Calculations on orthorhombic PdSrRbF6 (Imma) with DFT (r2SCAN) yield a ΔH_f of -2.78 eV atom⁻¹. Calculations on Y6RhBr10 (P-1) with r2SCAN+rVV10 yield a ΔH_f of -1.83 eV atom⁻¹. Calculations on orthorhombic PdNiY6 (Pmc21) with DFT (r2SCAN) yield a ΔH_f of -0.34 eV atom⁻¹. With DFT (r2SCAN), we obtain for LaIr2SnGe (P4/nmm) a ΔH_f of -0.74 eV atom⁻¹. With DFT (r2SCAN), we obtain for monoclinic Sn3InIr2Ca2 (Cm) a ΔH_f of -0.62 eV atom⁻¹. With r2SCAN+rVV10, we obtain for monoclinic TmNa3I6 (C2) a ΔH_f of -1.51 eV atom⁻¹. With DFT (r2SCAN), we obtain for tetragonal AlMnSc2 (P4/mmm) a ΔH_f of -0.29 eV atom⁻¹. Calculations on Ba2AlGe (Amm2) with DFT (r2SCAN) yield a ΔH_f of -0.51 eV atom⁻¹. Calculations on tetragonal Zn4Rh2Ni (I4/mmm) with DFT (r2SCAN) yield a ΔH_f of -0.36 eV atom⁻¹. With DFT (r2SCAN), we obtain for monoclinic Pt8Pd2Mn (C2/m) a ΔH_f of -0.20 eV atom⁻¹. With r2SCAN+U, we obtain for monoclinic NpCuBiO6 (Cc) a ΔH_f of -1.89 eV atom⁻¹. Calculations on monoclinic Sn5Ni2Mg4 (P2/m) with DFT (r2SCAN) yield a ΔH_f of -0.08 eV atom⁻¹.